We ran DFT (r2SCAN) on Sr2MgO2I2 (space group C2/m, monoclinic) ((001) biaxial strain, ε = -1%) and found that its volume is 24.8 Å³ per atom.